Simulation summary

| crystal | symmetry | case | functional | average DOS within approximately ±0.2 eV of the Fermi level [states/eV per atom] | largest local magnetic moment (spin contribution) [μB] |
|---|---|---|---|---|---|
| intermetallic U₂Pt₂In(100) slab | P4₂/mnm | t_film = 14.8 Å | DFT (PBEsol) | 2.045 | 2.050 |